crystal & space group & case & method & remark & result \\
\hline
monoclinic GaAl₃Sb₄ & Pm & neutral point defect V_Al (site 1 of 3), 32-atom cell, from the pure elements & LDA & doubtful: it includes the strain energy of another functional's geometry & defect formation enthalpy ΔH_f 2.69 eV \\
Sn4Ge4SeSTe6 & P-1 & - & HSE06 & - & computed energy gap 0.42 eV \\